Simulation summary

According to rev-vdW-DF2, CH3OH adsorbed on Al-terminated γ-TiAl(110) has a ΔZPE_ads of 0.04 eV, a Bader charge on the adsorbate (net) of -0.13 e, a ΔΦ_ads at an area of 1.37 nm² per adsorbate of -0.57 eV and an upper end of the adsorbate's harmonic vibrational spectrum of 3367 cm⁻¹.